{"compound": "Pb2SnZnTe4", "space_group": "P4/mmm", "system": "at 4 GPa", "method": "r2SCAN", "a-axis length [Å]": 4.379, "c [Å]": 12.27, "ρ [g/cm³]": 7.827, "average nearest-neighbor distance [Å]": 2.980, "distance from lead to the closest atom in its first coordination shell [Å]": 3.010, "largest Pb–ligand distance in the first coordination shell [Å]": 3.126}
{"compound": "monoclinic K₂AgMnBr₆", "space_group": "C2/m, #12", "system": "AFM, alternating (001) planes", "method": "HSE06", "largest local magnetic moment (spin contribution) [Bohr magnetons]": 4.200}
{"compound": "monoclinic Mg₂Pb₂P₃As", "space_group": "C2, #5", "method": "GLLB-SC", "me* [mₑ]": 0.10}
{"compound": "Sr2CaCoS6", "space_group": "P21/c", "system": "on the lattice of Sr2CaIrS6", "method": "PBEsol", "mean density of states in a window of roughly ±0.4 eV centred on EF [states/eV per atom]": 0.738, "degree of spin polarisation around EF [%]": -28.57, "Hill-averaged shear modulus GH [GPa]": 19.21, "Hill-averaged Young's modulus [GPa]": 50.66, "largest local magnetic moment (spin contribution) [Bohr magnetons]": 0.510, "Poisson's ratio νH in the Hill approximation": 0.319}
{"compound": "Ag2HgSbTe4", "space_group": "I-42m", "method": "r2SCAN", "ρ [g/cm³]": 6.264, "average nearest-neighbor distance [Å]": 2.801, "a-axis length [Å]": 6.569, "c [Å]": 12.88, "mean bond length between the Hg site and its 4 nearest neighbours [Å]": 2.864}
{"compound": "cubic Heusler Mn₃Ga", "system": "at 1.5 GPa", "method": "r2SCAN", "remark": "doubtful: the cell isn't fully relaxed", "volume [Å3/atom]": 12.4}
{"compound": "La2YO2", "space_group": "I4/mmm", "method": "HSEsol+SOC", "calculated band gap [eV]": 0.00}
{"compound": "Lu₂Os₂O₇ pyrochlore", "method": "MACE-MPA-0 (machine-learned potential)", "frequency of the lowest Γ-point optical mode (negative values denote imaginary frequencies) [cm⁻¹]": 13.95}
{"compound": "trigonal Sn₂TaSe₄Te₂", "space_group": "P3m1, #156", "method": "TM", "remark": "doubtful: it includes the strain energy of another functional's geometry", "E_form [eV atom⁻¹]": -0.25}
{"compound": "orthorhombic CO₂", "space_group": "Pbcn, #60", "system": "at 6 GPa", "method": "HISS", "calculated band gap [eV]": 9.82}
{"compound": "orthorhombic Cd₆MgZnS₆Se₂", "space_group": "Fmm2, #42", "system": "under biaxial strain of +3.6% in the (010) plane", "method": "PBEsol", "volume [Å3/atom]": 25.3}
{"compound": "triclinic Cu₂HgSiS₂TeSe", "space_group": "P1, #1", "system": "under biaxial strain of -3% in the (001) plane", "method": "PET-OMAD-S (machine-learned potential)", "volume [Å3/atom]": 21.0}